First-principles data

| compound | space group | case | method | remark | result | measured |
|---|---|---|---|---|---|---|
| Al<sub>2</sub>PAsO<sub>8</sub> | Cmmm | - | LDA | - | calculated lowest direct bandgap 1.871 eV | - |
| TiO2 | Pna21 | +2% uniaxial strain along [010] | MVS | - | calculated lowest direct bandgap 3.959 eV | unstrained TiO2 (anatase, I41/amd): smallest direct gap 3.5 eV |
| HfSnS<sub>4</sub> | P-3m1 | +1% biaxial strain in the (0001) plane | CAM-B3LYP | - | calculated lowest direct bandgap 5.463 eV | - |
| cubic Na3SbSe4 | I-43m | - | TASK | - | calculated lowest direct bandgap 1.998 eV | - |
| Cs<sub>2</sub>Sr<sub>2</sub>SbAs | P4mm | - | r2SCAN | - | calculated lowest direct bandgap 1.666 eV | - |
| KIrTe<sub>2</sub> | P-3m1 | - | LDA (VWN) | - | calculated lowest direct bandgap 0.951 eV | - |
| SiGe | P4322 | - | HSE06 | - | calculated lowest direct bandgap 0.989 eV | - |
| Y<sub>2</sub>In<sub>3</sub>Ga<sub>3</sub>As<sub>8</sub> | P3m1 | - | HSE06 | - | calculated lowest direct bandgap 0.600 eV | - |
| AlBAs<sub>2</sub> | P-4m2 | -1.6% uniaxial strain along [001] | LDA | - | calculated lowest direct bandgap 0.485 eV | - |
| Cs<sub>2</sub>Ac<sub>2</sub>SeS<sub>3</sub> | Pm | - | PBEsol+SOC | - | calculated lowest direct bandgap 2.321 eV | - |
| GaAl<sub>2</sub>BN<sub>4</sub> | I-4 | -3% biaxial strain in the (001) plane | HSE06 | - | calculated lowest direct bandgap 4.540 eV | - |
| ScInN<sub>2</sub> | R-3m | - | PBEsol | - | calculated lowest direct bandgap 1.483 eV | - |
| Pb<sub>2</sub>MgSSe<sub>2</sub> | Imm2 | -0.75% uniaxial strain along [100] | GLLB-SC | - | calculated lowest direct bandgap 1.801 eV | - |
| K<sub>2</sub>Li<sub>2</sub>ZrSe<sub>4</sub> | C2/m | - | HSE06 | - | calculated lowest direct bandgap 1.738 eV | - |
| CsK<sub>2</sub>InCl<sub>4</sub> | P2/m | on the lattice of RbK2InCl4 | r²SCAN+rVV10 | - | calculated lowest direct bandgap 3.711 eV | - |
| Si4GeSn3 | Cm | - | HSE06 | doubtful | calculated lowest direct bandgap 0.303 eV | - |
| ZnPb<sub>3</sub>Te<sub>4</sub> | R3m | - | HSE06 | - | calculated lowest direct bandgap 1.574 eV; m<sub>h</sub>* (harmonic average over directions) 0.435 m_0 | - |
| Sc<sub>3</sub>InN<sub>4</sub> | Pmmm | - | HSE12 | - | calculated lowest direct bandgap 2.173 eV | - |
| SrCaGe<sub>2</sub>Se<sub>4</sub> | P2/m | -1.2% biaxial strain in the (001) plane | optB88-vdW | - | calculated lowest direct bandgap 1.432 eV | - |
| LiSnN | P6<sub>3</sub>mc | on the lattice of LiGeN | PBEsol | - | calculated lowest direct bandgap 1.215 eV | - |
| Zn<sub>2</sub>Mg<sub>2</sub>SeTe<sub>3</sub> | R3m | -2% uniaxial strain along [11-20] | mTASK | - | calculated lowest direct bandgap 3.056 eV | - |
| BaSiF<sub>6</sub> | R-3m | +3% uniaxial strain along [0001] | HISS | - | calculated lowest direct bandgap 11.24 eV; strain energy 3.588 meV per atom; uniaxial stress (tension positive) 2.724 GPa | - |
| Sr2AgCuAs2 | P-6m2 | - | HSE06 | - | calculated lowest direct bandgap 0.536 eV; m<sub>h</sub>* (harmonic average over directions) 0.092 m_0 | - |
| 1T-SnSe<sub>2</sub> | - | - | rVV10 | doubtful: it relaxed to a cell whose proportions differ from the given one's by over 8% | calculated lowest direct bandgap 0.297 eV | smallest direct gap 1.97 eV (CdI2 type, single crystal, 77 K, allowed direct transitions, optical absorption edge) |